Simulation summary

When the (010) face of scotlandite (lead sulfite) (5.3 Å thick film) is calculated with MACE-MPA-0 (machine-learned potential), the surface energy per unit area is 0.23 J/m2.
We ran DFT-PBEsol on the (010) face of Al2 As1 B2 N3 [Cm] (5.3 Å thick film) and found that its surface energy per unit area is 1.27 J/m2.
We ran DFT-HSE06 on the (101) face of As4 Ca1 Co4 La1 [P4/mmm] (3.7 Å thick film) (remark: doubtful: it includes the strain energy of another functional's geometry) and found that its surface energy per unit area is 0.79 J/m2.
When the (110) face of Li1 Se2 Tl1 [I-42d] (4.2 Å thick film) is calculated with DFT-PBEsol, the surface energy per unit area is 0.28 J/m2.
We ran MS0 on the (11-20) surface of Ru5RhPt2 [P3m1] (6.8 Å film) (remark: doubtful: it includes the strain energy of another functional's geometry) and found that its surface energy per unit area is 3.18 J/m2.
When the (100) face of ScTaO4 (scandium tantalate) [Pmn2_1] (3.9 Å thick film) is calculated with HISS+SOC (remark: doubtful: it includes the strain energy of another functional's geometry), the surface energy per unit area is 0.54 J/m2.
We ran DFT-HSE06 on the (010) face of Ru6 V5 Zn1 [Cmmm] (18.9 Å thick film) (remark: doubtful: it includes the strain energy of another functional's geometry) and found that its surface energy per unit area is 2.88 J/m2.
We ran vdW-DF-cx on the (10-10) surface of Ca3Pt2In3 [P-62m] (12.7 Å film) (remark: doubtful: it includes the strain energy of another functional's geometry) and found that its surface energy per unit area is 1.07 J/m2.
When the (110) face of Bi1 Cu3 Se4 [Pmn2_1] (10.4 Å thick film) is calculated with DFT (LDA) (remark: doubtful: it includes the strain energy of another functional's geometry), the surface energy per unit area is 0.42 J/m2.
When the (10-10) face of Mg1 Se4 Te2 Zn5 [P31m] (12.4 Å thick film) is calculated with DFT-r2SCAN, the surface energy per unit area is 0.30 J/m2.
We ran MACE-MPA-0 (machine-learned potential) on the (11-20) face of Ba1 Sn1 Zn1 [P6_3/mmc] (7.0 Å thick film) and found that its surface energy per unit area is 0.61 J/m2.
When the (0001) face of Ba3 C3 N3 Rh1 [P6_3/m] (8.6 Å thick film) is calculated with optPBE-vdW (remark: doubtful: it includes the strain energy of another functional's geometry), the surface energy per unit area is 0.62 J/m2.